Compound	Space group	Case	Functional	Remark	Result
bixbyite In2O3	Ia-3	Cu on In's site, charge -1, spin 1/2, on the In site with 6 O at a mean 2.19 Å, about C2 symmetry, nucleus: Cu with 4 O at 1.99 to 2.17 Å, part of the defect and with the most spin	r²SCAN on HSE06 geometries	-	net spin on the atom (in its Voronoi cell) 0.676 electrons
hydroxylated monoclinic ZrO2 (-111) surface with a bridging OH density of 4.5 nm⁻²	-	reaction O-H* + HfCp(NMe2)3 → O-Hf(C5H5)(NMe2)2* + HNMe2 (HfCp(NMe2)3 = (cyclopentadienyl)tris(dimethylamido)hafnium), cell footprint 1.33 nm², gas pressure set to 10 Pa	transition-state theory on HSE06-D3(BJ)//r²SCAN+rVV10	r2SCAN+rVV10 missed its lab check on sticking probabilities; a lower, reacted state exists; includes a rearrangement of the surface	Arrhenius activation energy of the reaction from the adsorbed state (250 °C) 0.01 eV; log10 of the rate constant of the reaction from the adsorbed state in s⁻¹ (250 °C) 13.0
hydroxylated α-Al2O3(0001) with a bridging OH density of 15.3 nm⁻²	-	loss peak (mostly the O-H stretch of hydrogen-bonded OH bonded to two Al; the lower in wavenumber of 2 such) in the infrared difference spectrum (after less before, reacting groups only, field normal to the surface, 20 cm-1 line width) of the step O-H* + O-MoF5* → (O)2MoF4* + HF (earlier: MoF6 binds at O-H and loses F as HF), cell covering 1.4 square nanometres	r²SCAN+rVV10	not checked against measurements; the product may have lower forms	infrared intensity lost (per cell, as that of one line of the same height) 52 km/mol
monoclinic HfO2(-111) ALD starting surface with 2.3 terminal hydroxyls and 2.3 bridging hydroxyls (OH) per nm²	-	reaction O-Hf(C5H5)(NMe2)2* + O3 → O-Hf(NMe2)2(C5H5O3)* (oxidant's insertion; following O-H* + HfCp(NMe2)3 → O-Hf(C5H5)(NMe2)2* + HNMe2; the grafted Hf is bonded to two O of the surface), cell cross-section 1.31 nm² parallel to the surface	r²SCAN+rVV10	-	length of the new C-O bond in the product (shorter of two) 1.44 Å; length of the new C-O bond in the product (longer of two) 1.44 Å
FSG dielectric (SiOF) with [F] = 7 at.% (Si36F8O68)	-	reaction Si-O + NH3 → Si-NH2 + H-O of one molecule with one Si-O bond, one representative site, d(Si–O) = 1.62 Å, ∠Si–O–Si = 142°, attacked Si bound to 4 O, leaving O to 2 Si	PBE0-D3(BJ) on r²SCAN+rVV10 geometries	the same calculation in r2SCAN+rVV10 missed its lab check on reaction energies; the glass is a bond-switching model	reaction energy (from the free gas and the empty glass, negative if favourable) 0.88 eV
surface step SiClOC(CH3)(CHC(CH3)(O))* → SiOC(CH3)(CHC(CH3)(O))* + Cl* on the Si-terminated CoSi2(111) surface	-	-	rev-vdW-DF2	not checked against measurements	reaction energy (each species adsorbed separately) 0.51 eV
gaseous Ru(OMe)2	-	name: dimethoxoruthenium	ωB97X-D3(BJ)	-	zero-point energy 2.238 eV
gas-phase ligand exchange Ir(acac)(CO)2 + SiH(CH3)3 → IrH(CO)2 + Si(CH3)3(OC(CH3)(CHC(CH3)(O)))	-	acac: acetylacetonate	ωB97M-V//ωB97X-D3(BJ)	not checked against measurements	transition-state enthalpy at 298 K (relative to the separated reactants, singlet path, step 1 of 2) 62.6 kJ/mol